HSEsol run on In4AlP4Sb (Imm2), pressurized to 1 GPa finished: theoretical smallest direct gap = 1.000 eV, median energy of the optical transitions = 4.584 eV
M06-SX run on PbCd3S3Se (R3m), pressurized to 6 GPa finished: theoretical band gap = 1.9 eV
r2SCAN+rVV10 run on ScInTe3 (Cmc21), -4.5% uniaxial strain along [100], other dimensions held finished: theoretical smallest direct gap = 0.693 eV
DFT-HSE06 run on NbSe2Cl2, 2D sheet, +2% in-plane uniaxial strain perpendicular to the shortest lattice vector finished: theoretical smallest direct gap = 2.098 eV, energy relative to the unstrained cell = 2.460 meV/atom, uniaxial stress, positive in tension = 1.104 N/m
DFT-HSE06 run on Zn7S5SeTe (R3m), uniaxial [0001] strain of +0.5% finished: theoretical band gap = 1.2 eV
DFT-r2SCAN run on MoWCoNi2Si4 (C2), at 16 GPa finished: volume = 13 Å³ per atom
DFT-PBEsol run on PbHfS3 (R-3), with the lattice vectors of BaHfS3 finished: theoretical smallest direct gap = 1.773 eV
rVV10 run on C10H10Cl2HgN6O2 (P-1), at 3 GPa finished: hole mass (harmonic mean over directions) = 1.579 m_e
r2SCANh run on CaRuO4 (I4_1/amd) finished: theoretical smallest direct gap = 2.187 eV, largest spin moment on one atom = 1.104 μB, median energy of the optical transitions = 6.899 eV
DD-r2SCANH run on CdMg3Se2Te2 (R3m) finished: theoretical smallest direct gap = 2.747 eV
DFT-r2SCAN run on WV2Ge2Si4 (C2/m) finished: formation energy = -0.2 eV per atom
DFT-PBEsol run on BeHgZn3S5 (Imm2) (remark: without LO-TO splitting) finished: highest zone-center phonon = 545 cm⁻¹
SevenNet-0 (machine-learned potential) run on IrAsF6 (R-3) finished: elastic constant C44 = 35.74 GPa, Poisson's ratio (Hill average) = 0.224, longitudinal speed of sound in a polycrystal = 3.179 km/s, transverse speed of sound in a polycrystal = 1.896 km/s, elastic Debye temperature = 257.7 K
r2SCAN+SOC run on SrAlBi2 (P4/mmm) finished: formation energy = -0.3 eV per atom
DFT-PBEsol run on ZrTiSi (P-62m) finished: volume = 17 Å³ per atom
PBEsol+DMFT run on Fe4Ni2GaGe (P-4m2) finished: largest lasting moment of a d shell in the paramagnet = 2.439 μB, largest instantaneous moment of a d shell = 2.678 μB